1. TcScBa2O6 (C2/m, No. 12): r²SCAN formation energy from the elements -2.9 eV per atom
2. CrKP2Se3S4 (C2, No. 5): r2SCAN+rVV10 formation energy from the elements -0.6 eV per atom
3. ScPS4 (P21/c, No. 14): r2SCAN+rVV10 energy above the ground-state hull 0.0 meV/atom, cohesive energy (E_coh) 4.44 eV per atom, density ρ 2.59 g/cm³
4. In3Pt12Hf (P4/mmm, No. 123): r²SCAN reflectance (λ = 450 nm) 59 %, reflectance (λ = 550 nm) 66 %, reflectance (λ = 633 nm) 61 %, reflectance (λ = 650 nm) 61 %
5. GaFe3Li4O8 (R-3m, No. 166): r2SCAN+U shifted to the HSE06 gap ordinary refractive index at 589 nm 2.14, refractive index n in the crystallographic c direction at λ = 589 nm 1.97
6. Hf2CuB2 (Cmmm): r²SCAN ⟨ε2^inter⟩ (800–2500 nm) 21
7. Sc5Rh4Cu (P4/mmm): r²SCAN nearest-neighbour Sc–Rh distance 2.78 Å, nearest-neighbour Sc–Cu distance 2.81 Å
8. TlBiF4 (P21/m): r²SCAN volume per atom 16 A^3/atom
9. ErNiSi2 (Cmcm): r²SCAN ⟨ε2^inter⟩ (800–2500 nm) 21
10. NpK2F6 (Immm, No. 71): r²SCAN formation energy from the elements -3.7 eV per atom
11. PtFr3H5 (P4/mbm, No. 127): r2SCAN+rVV10 energy separation ΔE to the next valence band 1.07 eV
12. In3Zn4MgLa2 (P-4m2, No. 115): r²SCAN La 5d orbital occupancy per atom 2.4, mean energy of the filled lanthanum 5d states measured from the Fermi level -1.79 eV, La 4f orbital occupancy per atom 0.1, mean energy of the filled lanthanum 4f states measured from the Fermi level -1.29 eV, Zn 3d orbital occupancy per atom 10, mean energy of the filled zinc 3d states measured from the Fermi level -7.44 eV
13. Ru2LiO4 (Pnma, No. 62): r²SCAN B 131 GPa
14. TiHTeI (R3m, No. 160): r2SCAN+rVV10 density of states effective mass for electrons 3.4 m_0, Nc at 300 K 1.6e+20 cm^-3, energy separation between the two lowest conduction bands 0.43 eV, valence-band hole effective mass 0.87 m_0, hole density-of-states effective mass 2.7 m_0, Nv at 300 K 1.1e+20 cm^-3
15. BaCF (C2/m, No. 12): r²SCAN C–C nearest-neighbor distance 1.25 Å, nearest-neighbour Ba–F distance 2.65 Å
16. C6H2F4 (C2/c): r2SCAN+rVV10 C 2p orbital occupancy per atom 2.5, DOS-weighted average of E − E_VBM over occupied C 2p states -5.43 eV, H 1s orbital occupancy per atom 0.7, DOS-weighted average of E − E_VBM over occupied H 1s states -5.94 eV, F 2p orbital occupancy per atom 5.3, DOS-weighted average of E − E_VBM over occupied F 2p states -6.16 eV
17. InAgGeSe4 (I-4, No. 82): r2SCAN+rVV10 mh* (ab plane) 1.1 m_0, hole effective mass along the c axis 1.1 m_0
18. Cu4PtZr (F-43m, No. 216): r²SCAN (remark: metallic, and in good metals electrons carry most of the heat) electronic thermal conductivity LσT at 300 K (Wiedemann–Franz) 35 W/mK, K/G 2.44, speed of longitudinal sound waves 5.06 km/s, vt 2.60 km/s, average acoustic velocity 2.91 km/s, Debye temperature θD 365 K, minimum lattice thermal conductivity κ_min 1.0 W/mK
19. GdPd3 (Pm-3m): r²SCAN Gd 5d orbital occupancy per atom 2.0, mean energy of the filled gadolinium 5d states measured from the Fermi level -2.82 eV, Gd 4f orbital occupancy per atom 7.1, mean energy of the filled gadolinium 4f states measured from the Fermi level -4.54 eV, Pd 4d orbital occupancy per atom 9.3, mean energy of the filled palladium 4d states measured from the Fermi level -2.54 eV
20. Al6PdSc2 (P-3m1, No. 164): r²SCAN shear modulus μ 40.1 GPa, tensile modulus 106 GPa, Poisson's ratio ν 0.32, density ρ 3.76 g/cm³, B 96.2 GPa, universal anisotropy factor AU 0.74
21. AuLa4Te3 (Cmmm, No. 65): r2SCAN+rVV10 net spin moment μS from a spin-orbit calculation 0.47 μB per formula unit
22. Ba6OSe3S2 (C2/m, No. 12): r2SCAN+rVV10 S quadrupolar coupling constant CQ (absolute value) 1.07 MHz, S NQR frequency ν_NQR (highest line) 0.554 MHz
23. RuFe4Zr5 (P4/mmm, No. 123): r²SCAN elastic stiffness C11 283 GPa, elastic stiffness C12 74.1 GPa, elastic stiffness C13 68.0 GPa, elastic stiffness C33 275 GPa, elastic stiffness C44 41.3 GPa, elastic stiffness C66 54.1 GPa
24. MgBa8 (I4/mmm, No. 139): r²SCAN formation energy from the elements 0.0 eV per atom